We ran HSE06 ΔSCF on r2SCAN geometries on an In atom (with a share of the trapped electrons; neighbours O at 2.14, 2.15 and 2.26 Å; nearest metal In at 2.85 Å; 2.05 Å from the defect) at an O vacancy (charge 0; the missing O was bonded to 3 In and 1 Zn; nearest metals In at 2.1 Å, In at 2.1 Å, Zn at 2.6 Å, In at 2.9 Å and Zn at 3.7 Å) in amorphous oxide with a metal composition of In:Ga:Zn = 10:1:1 (remark: not checked against measurements; a learned potential made the glass) and found that its In 3d binding energy relative to the average for indium in the defect-free film is 0.00 eV.